First-principles data

When substitutional Ge on the Al site complexed with substitutional Li on the Al site (GeAl–LiAl) in aluminum nitride (charge -1, atom: Li with 4 N at 2.01 to 2.06 Å, part of the defect) is calculated with HSE06 ΔSCF on r2SCAN geometries (remark: such values missed their lab check, which had only other elements), the Li 1s XPS chemical shift vs. Li on the Al site (q = -2) is 0.56 eV.